Computed values

Mn₂CuSrO₅ (space group P2₁/m) / r²SCAN+U / V/N: 11.4 Å³/atom
Ni₂MoSi₂ (space group C2/c) / DFT (r2SCAN) / V/N: 12.2 Å³/atom
CuCo2Se3 (space group P2/m) / r²SCAN+rVV10 / V/N: 16.0 Å³/atom
Ruddlesden-Popper ZrBa₂S₄ / HSEsol / V/N: 27.1 Å³/atom
Ir₃Sc₃B (space group P2/c), no spin / DFT (r2SCAN) / V/N: 15.7 Å³/atom
Mo₉V₄N₁₄ (space group P6₃/m) / DFT (r2SCAN) / V/N: 9.8 Å³/atom
Zr₂Sc₅S₈ (space group I4/mmm) / r²SCAN+rVV10 / V/N: 18.5 Å³/atom
SbAsTe2Se (space group R3m) / r²SCAN+rVV10 / V/N: 28.8 Å³/atom